Calculated properties

With LDA, we obtain for Al4CoIr5 (P4/mmm) an electronic DOS in a window of about ±0.2 eV centered on the Fermi energy of 0.538 states/eV per atom, a spin polarization around the Fermi energy of -59.32 % and a largest local magnetic moment (spin contribution) of 1.856 Bohr magnetons.
Calculations on Pt2CoIrSc4 (R-3m) (on the lattice of Sc4IrCoNi2) with PBEsol yield a ⟨d_NN⟩ of 2.675 angstrom and a ⟨d⟩ from the Pt site to its 8 NNs of 2.709 angstrom.
Calculations on Ni2RhIr7 (P3m1) with HSE06 yield an enthalpy of formation of 0.14 eV atom⁻¹.
Calculations on Al2PtNi (P4/mmm) (+4.5% shear strain between [100] and [001]) with PBEsol yield a calculated electronic band gap of 0.00 eV.